Formula  Space group  Case  Functional  Remark  Result  experiment
orpiment (As$_{2}$S$_{3}$)  P2$_{1}$/c  no spin  r2SCAN+rVV10  -  density 3.46 g cm⁻³; cohesive energy E$_{c}$ 3.24 eV per atom  As2S3 (orpiment, P21/c): density 3.49 g/cm³ (specific gravity); As2S3 (phase not stated): cohesive energy 3.32 eV per atom (heats of formation)
Zr3MnCo2O  Fd-3m  -  DFT (r2SCAN)  -  bulk elastic modulus 161 GPa  -
Bi2B9S9  P-3m1  no spin  r2SCAN+rVV10  -  formation energy from the elements -0.41 eV per atom  -
Ga$_{5}$Ge$_{2}$  Cmce  -  DFT (r2SCAN)  -  average volume per atom 20.3 A^3/atom  -
HfOS  P213  (111) surface  DFT (r2SCAN)  -  surface energy σ 0.90 J/m^2  -
TiLa$_{3}$O$_{6}$  Cmc2$_{1}$  -  hybrid DFT (HSE06)  -  theoretical energy gap 1.61 eV  -
TiGeNbTe4  P-1  -  r2SCAN+rVV10  -  density 6.49 g cm⁻³; ΔE vs. competing phases 36 meV atom⁻¹; cohesive energy E$_{c}$ 4.28 eV per atom; density of states at the Fermi level 0.20 per eV per atom  -
MnLa$_{3}$N$_{5}$(111) surface  I4/mcm  -  DFT (r2SCAN)  -  WF 2.75 eV  -
Be2AlPN4  Pc  -  r2SCAN+rVV10  -  average volume per atom 8.4 A^3/atom  -
Zn3SnSe5  Pm  -  r2SCAN+rVV10  -  density 5.52 g cm⁻³; ΔE vs. competing phases 22 meV atom⁻¹; cohesive energy E$_{c}$ 3.13 eV per atom; density of states at the Fermi level 0.01 per eV per atom  -
Sc2Ge2TeF13  P-1  -  r2SCAN+rVV10  -  average volume per atom 13.4 A^3/atom  -
Mo$_{4}$Sr$_{4}$O$_{11}$  Pba2  -  DFT (r2SCAN)  the magnetic order is undecided  net spin moment 0.05 Bohr magnetons per atom  -
CsSrI3  Pnma  -  DFT (r2SCAN)  -  net spin moment 0.00 Bohr magnetons per atom  -
In$_{2}$ScKF$_{6}$(210) surface  Fm-3m  -  DFT (r2SCAN)  perhaps lowered by a distortion  surface energy σ 0.03 J/m^2  -
ZrZnBi$_{2}$O$_{6}$  P2$_{1}$/c  -  r2SCAN+rVV10  -  average volume per atom 14.2 A^3/atom  -
PtAlNbO6  P312  -  DFT (r2SCAN)  -  net spin moment 0.00 Bohr magnetons per atom  -
LiMnNiSn  F-43m  -  DFT (r2SCAN)  -  formation energy from the elements -0.32 eV per atom  -
Be$_{19}$B$_{2}$C$_{9}$  R3m  -  r2SCANh  -  net spin moment 0.00 Bohr magnetons per atom  -
tetragonal scheelite VBiO$_{4}$  -  -  GW (G0W0 from HSE06)  -  theoretical energy gap 3.65 eV  -
Sc$_{4}$BN$_{5}$  Cmc2$_{1}$  -  DFT (r2SCAN)  -  average volume per atom 11.2 A^3/atom  -
ZnSrO  Cmcm  -  DFT (r2SCAN)  -  formation energy from the elements -1.95 eV per atom  -
MnVSe3F  Cm  -  r2SCAN+rVV10  the magnetic order is undecided  maximum magnetic moment on an individual atom 4.04 μB; magnetic polarization J 0.50 T; modulus of the electron spin polarization P(E$_{F}$) 93 %; energy of the lowest non-ferromagnetic order relative to the ferromagnetic state -1 meV per magnetic atom  -
LiV2MoRh4Sb4  P-42m  double counting: fixed, bands: pbesol, kelvin: 600  PBEsol+DMFT at 600 K with a fixed double counting  -  percentage of magnetic-ion-derived states at the poorer edge of the DMFT gap E$_{g}$, reported as 0 if E$_{g}$ is zero or set by a wide band 0.00 %  -
Os$_{6}$ReMo  P-6m2  -  DFT (r2SCAN)  -  bulk elastic modulus 405 GPa  -